Simulation summary

Formula	Case	Method	Remark	Net Co growth per cycle (400 °C) [atoms/nm²]	Net Si growth per cycle (400 °C) [atoms/nm²]
thermal ALD of CoSi on Co/Si-terminated CoSi(100) from Co2(CO)8, then SiH2I2	doses: 10 Pa for 2 s then 100 Pa for 10 s, with 5 s purges	a mean-field microkinetic model on RPBE//rev-vdW-DF2 (worse than guessing on published processes)	this model missed its lab check; growth from the precursor alone may be false; the model has no sink for the precursor's carbon, so any that stays limits growth; some by-products' volatility is assumed; unlimited, CVD-like growth from an endless supply of gas, off the film's composition, with solid C favoured	150000	82000
Co(iPr-AMD)2/SiH3N(CH3)2 thermal ALD of CoSi2 on Si-terminated CoSi2(111)	doses: 10 Pa for 2 s then 100 Pa for 10 s, with 5 s purges, iPr-amd: N,N'-diisopropylacetamidinate	a mean-field microkinetic model on optB88-vdW//rev-vdW-DF2 (worse than guessing on published processes)	this model missed its lab check; growth from the precursor alone may be false; the precursor already loosens a ligand as it lands; the model has no sink for the precursor's carbon, so any that stays limits growth; saturation is unsure, as dense layers rebuild the surface; self-limited growth, off the film's composition, with solid C favoured; growth that counts as self-limited may still rise with the dose	16	0.00